HSE06 gives SrGaAlSe4 [P4/nbm, tetragonal] a calculated band gap of 2.76 eV. r²SCAN predicts that the SmFe4Co (11-20) surface [P-6m2, hexagonal] (slab: large) has an adsorption energy of O by r2SCAN of -2.502 eV. revTPSS gives Mo8Ga41 [R-3, rhombohedral] a formation energy of -0.17 eV per atom. r²SCAN predicts that Mg5Ti13O30 [Pm, monoclinic] (remark: the magnetic order is undecided) has a magnetic moment of 0.04 μB per atom. r²SCAN+rVV10 predicts that the (110) surface of Sr3Sn4Sb [Cmc21] has a work function of 3.38 eV. r²SCAN predicts that a dilute Se impurity in Ti2Mo2C3 [C2/m, monoclinic] has a heat of solution of Se on C's site of 2.21 eV, a heat of solution of Se on C's site at saturation of 3.73 eV and a change of volume by one atom of Se on C's site of 14.5 Å³. r²SCAN gives the (211) surface of B2 TiCo [Pm-3m] a surface energy of 2.64 J/m². RPBE gives the LaNi2As2 (112) surface [P4/nmm, tetragonal] (slab: large) an adsorption energy of C by RPBE of 2.48 eV, an adsorption energy of O by RPBE of -0.20 eV and an adsorption energy of C less that of O by RPBE of 2.68 eV. r²SCAN+rVV10 gives ScZr4Te4 [I4/m, tetragonal] a density of 6.73 g/cm³, a cohesive energy of 5.19 eV/atom and a states at Fermi level of 0.678 per eV per atom. r²SCAN gives Ho5Tl4 [P63/mcm, hexagonal] (remark: 4f moments left out; the magnetic order is undecided) a largest atomic moment of 0.07 μB, a magnetisation of 0.02 T, a size of the spin polarisation at Fermi level of 15 % and a lead of parallel spins over the best other order of 1 meV per magnetic atom. r²SCAN+rVV10 predicts that the Sr2Ru3O10 (11-2) surface [C2/m, monoclinic] has a surface energy of 0.91 J/m². HSE06 gives WO(SO4)2 [P21/c] a calculated band gap of 5.46 eV. r²SCAN predicts that fluorite-type copper dialuminide has a spin polarisation of the current, negative for the minority spin of 0.00 %, a lowest plasma frequency of any direction of 8.20 eV, a highest plasma frequency of any direction of 8.20 eV, a resistivity times mean free path of 9.2 10⁻¹⁶ Ω m², a resistivity times mean free path, along the best axis of 9.2 10⁻¹⁶ Ω m² and a resistivity times mean free path, along the worst axis of 9.2 10⁻¹⁶ Ω m². HSE06 predicts that Hf2TiO6 [P21/c, monoclinic] has a calculated least direct gap of 4.37 eV. r²SCAN predicts that a neutral titanium monovacancy (VTi) in Ti5Si [R32, rhombohedral] has a change of the net moment by a vacancy of 3.17 μB. r²SCANh predicts that Cu4Al4MoO4(SO4)7 [Cm] has a volume of 12.8 Å³ per atom.